DFT results

YRh2Sn in I4/mmm, (1 0 0) face, 4.5-Å-thick slab by TM → work function 3.53 eV
Ta2W in P-3m1, (0001) face, 8.5-Å-thick slab by r²SCAN+SOC → work function 3.82 eV
Sc2PBi in P6_3/mmc, (11-20) face, 7.6-Å-thick slab by DFT-HSE06 → work function 4.10 eV
ScNbC2 in P6_3/mmc, (11-20) face, 8.0-Å-thick slab by vdW-DF3-opt2 → work function 3.95 eV
La2RhSn4 in Amm2, (1 1 0) face, 8.1-Å-thick slab by DFT-PBEsol → work function 3.61 eV
La2Ni2Ag in P4/mbm, (1 0 1) face, 8.5-Å-thick slab by DFT-r2SCAN → work function 2.60 eV
LiCu2Si in Fm-3m, (110) surface, 8.0 Å film by DFT-r2SCAN → work function 4.00 eV
La2Pt3NiIn2 in P3m1, (11-20) face, 4.6-Å-thick slab by DFT-r2SCAN → work function 3.28 eV
CaIrP, film, in (100) orientation,, slab thickness of about 8 Å, indexed in the ordered cell, Ca atoms nearest the surface replaced with La by HISS → work function 2.96 eV
Zr4AgZn in P4/mmm, (1 0 1) face, 9.4-Å-thick slab by DFT-r2SCAN → work function 3.23 eV
LaFeCN in P4/nmm, (1 0 0) face, 9.0-Å-thick slab by DFT-r2SCAN → work function 2.96 eV
Pt2GeBi in Pbcm, (0 1 0) face, 7.3-Å-thick slab by DFT-r2SCAN → work function 4.50 eV